Simulation summary

Task: estimate the r²SCAN result for Sc4RuIr2 (space group R-3m).
Answer: ΔEf -0.8 eV per atom

Q: What does r²SCAN give for BaRh4Sb2O12 (space group I4/m)?
A: The ΔEf is -1.5 eV per atom.

Q: What does r²SCAN give for LaIn5Al (space group P4/mmm)?
A: The ΔEf is -0.3 eV per atom.

Q: What does r2SCAN+rVV10 give for Ce2CuBr8 (space group P1)?
A: The ΔEf is -1.7 eV per atom.

Task: estimate the r²SCAN result for LaMg4Zn2 (space group P4_2/mnm).
Answer: ΔEf -0.2 eV per atom

Q: What does r²SCAN give for YCu4Si3 (space group P4/mmm)?
A: The ΔEf is -0.4 eV per atom.

Q: What does r2SCAN+U+rVV10 give for CaMnSn2Br8 (space group P2/m)?
A: The ΔEf is -1.3 eV per atom.

Task: estimate the r²SCAN result for Ce2Pt7Si4 (space group Pnma).
Answer: ΔEf -1.1 eV per atom

Q: What does r2SCAN+rVV10 give for Al2Se3 (space group I4_1md)?
A: The ΔEf is -1.0 eV per atom.
Experimentally, Al2Se3 (phase not stated) has a formation enthalpy of -540 kJ/mol (298 K).

Task: estimate the r²SCAN result for NiCoSe4 (space group P2_1/c).
Answer: ΔEf -0.3 eV per atom

Task: estimate the r²SCAN result for V2CrMn (space group Fm-3m).
Answer: ΔEf -0.1 eV per atom

Q: What does r²SCAN give for Ta3CSb (space group Cmcm)?
A: The ΔEf is -0.3 eV per atom.

Task: estimate the r2SCAN+U result for KFeB4O6F3 (space group P2_1/c).
Answer: ΔEf -2.7 eV per atom

Q: What does r²SCAN give for La3Cu2In7 (space group Cmmm)?
A: The ΔEf is -0.5 eV per atom.

Q: What does r²SCAN give for MgCrRh14 (space group P4/mmm)?
A: The ΔEf is -0.1 eV per atom.

Task: estimate the r2SCAN+rVV10 result for RbGaPaBr6 (space group P-31c).
Answer: ΔEf -1.5 eV per atom

Q: What does r²SCAN give for In2Ga3Sn2 (space group P-1)?
A: The ΔEf is 0.1 eV per atom.

Task: estimate the r2SCAN+rVV10 result for USe2O7 (space group P-1).
Answer: ΔEf -1.8 eV per atom

Q: What does r2SCAN+U give for Ca2MnWO6 (space group R3)?
A: The ΔEf is -2.8 eV per atom.

Q: What does r2SCAN+rVV10 give for GaSiAsS (space group P3m1)?
A: The ΔEf is -0.4 eV per atom.

Q: What does r²SCAN give for LaPd2GeP (space group I4mm)?
A: The ΔEf is -1.0 eV per atom.

Task: estimate the r²SCAN result for SrRhGa4 (space group Cmcm).
Answer: ΔEf -0.5 eV per atom

Q: What does r²SCAN give for La2Rh3PdGe4 (space group P-4m2)?
A: The ΔEf is -0.9 eV per atom.

Task: estimate the r2SCAN+U result for KNa2CoO4 (space group I-42m).
Answer: ΔEf -1.3 eV per atom